DFT results

Within PBEsol ΔSCF on r2SCAN+rVV10 geometries, a surface Zr atom (bonded to 5 O, and to O of the adsorbate; 1.1 Å below the adsorbate-free surface's top heavy atom) beside intact adsorbed CF3COOH on bare (-111) surface of monoclinic ZrO2 (at a coverage of 0.75/nm²) (remark: its lab check passed, but had no case like this; its calibration, in a metal, may not carry over; at best metastable, as a reacted form is lower; a bond of the surface opens; less sure for a transition metal in a compound) is found to have a core-level Zr 3d5/2 binding energy (from the vacuum level of the adsorbate-free surface, calibrated to one measured line) of 186.36 eV.